* Zr₂Pt₃Se₁₀ (space group No. 12), isolated sheet, thickness of 2 layers: rVV10 hole mass (harmonic mean over directions) 0.950 m_e
* Ba₂N₆BrCl (space group No. 6): DFT (PBEsol) hole mass (harmonic mean over directions) 4.947 m_e, median energy of the optical transitions 7.483 eV, energy of mixing from BaN3Cl and BaN3Br in the P21/m structure 4.060 meV/atom
* Ga₂SeS (space group No. 160): r2SCAN+D3(BJ) hole mass (harmonic mean over directions) 0.398 m_e
* chalcopyrite ZnSiSb₂: r2SCAN meta-GGA hole mass (harmonic mean over directions) 0.124 m_e
* InAl₄As₂Sb₃ (space group No. 8): r2SCAN meta-GGA hole mass (harmonic mean over directions) 0.205 m_e
* Cd4TeSe3 (space group P-43m): r2SCAN meta-GGA hole mass (harmonic mean over directions) 0.215 m_e, highest zone-centre vibration of the computed cell 174.6 cm⁻¹, energy of mixing from CdSe and CdTe in the F-43m structure 11.39 meV/atom
* Al8AsP3Sb4 (space group C2): HSE06 hybrid DFT hole mass (harmonic mean over directions) 0.311 m_e, energy of mixing from Al2AsSb and Al2PSb in the I-42d structure 1.378 meV/atom
* HgZn3Te4 (space group Cm): PBEsol+D3(BJ) hole mass (harmonic mean over directions) 0.134 m_e
* VCdI₄ (space group No. 12): r2SCAN+D3(BJ) hole mass (harmonic mean over directions) 2.312 m_e, largest spin moment on one atom 2.786 μB
* Y₃LaO₆ (space group No. 148): TM hole mass (harmonic mean over directions) 1.911 m_e
* molybdenum ditelluride (MoTe₂) (space group No. 187), isolated sheet, thickness of 4 layers: OFR2 (remark: doubtful) hole mass (harmonic mean over directions) 2.671 m_e
* CsI2F (space group P4/mmm): HSE06 hybrid DFT hole mass (harmonic mean over directions) 1.370 m_e
* Tl₂Pb₂Se₃ (space group No. 12): r2SCAN+SOC hole mass (harmonic mean over directions) 0.169 m_e
* K₂PbMoWO₈ (space group No. 160): vdW-DF hole mass (harmonic mean over directions) 1.299 m_e
* RbTlI₂ (space group No. 166): TPSS (remark: doubtful) hole mass (harmonic mean over directions) 1.715 m_e
* SrPtWO₆ (space group No. 149): r2SCAN meta-GGA hole mass (harmonic mean over directions) 1.573 m_e
* BaRa3Te4 (space group Pm-3m): r2SCAN+rVV10 hole mass (harmonic mean over directions) 0.422 m_e, energy of mixing from RaTe and BaTe in the Fm-3m structure 5.268 meV/atom
* Ag₂Ga₂SSe₃ (space group No. 5): BEEF-vdW hole mass (harmonic mean over directions) 0.253 m_e, median energy of the optical transitions 4.524 eV
* Pb₂GeBr₆ (space group No. 162): GLLB-SC hole mass (harmonic mean over directions) 1.091 m_e
* Rb₅AgAs₂ (space group No. 166): r2SCAN meta-GGA hole mass (harmonic mean over directions) 1.253 m_e
* mercury selenide (HgSe) (space group No. 62), isolated sheet, thickness of 3 layers: rev-vdW-DF2 hole mass (harmonic mean over directions) 0.154 m_e
* Sn₃ZnO₄ (space group No. 38): rVV10 hole mass (harmonic mean over directions) 0.929 m_e, shear modulus (Hill average) 17.40 GPa, Young's modulus (Hill average) 44.25 GPa, Poisson's ratio (Hill average) 0.272
* AuGaTe₂ (space group No. 72), isolated sheet, thickness of 2 layers: rev-vdW-DF2 hole mass (harmonic mean over directions) 0.171 m_e
* Lu₂SiGeO₇ (space group No. 8): DFT-LDA hole mass (harmonic mean over directions) 2.794 m_e
* FrKCl₂ (space group No. 166): HLE16 (remark: doubtful) hole mass (harmonic mean over directions) 2.968 m_e
* Sb₂SSe₂ (space group No. 160): HSE03 (remark: doubtful) hole mass (harmonic mean over directions) 1.437 m_e
* Pb₄SnS₃Se₂ (space group No. 44): EV93 (remark: doubtful) hole mass (harmonic mean over directions) 0.139 m_e
* MgSb₂F₈ (space group No. 12), isolated sheet, thickness of 2 layers: r2SCAN+D3(BJ) hole mass (harmonic mean over directions) 2.405 m_e
* Ba₄SbBiO (space group No. 107): MS1 hole mass (harmonic mean over directions) 0.266 m_e
* Hf2Pt3S7Se3 (space group Cm): r2SCAN+D3(BJ) hole mass (harmonic mean over directions) 0.342 m_e
* Cs₂Mg₂Zn₆AsP₅ (space group No. 42): mBJ hole mass (harmonic mean over directions) 0.580 m_e
* CaZnTeO₅ (space group No. 15): HISS+SOC (remark: doubtful) hole mass (harmonic mean over directions) 1.867 m_e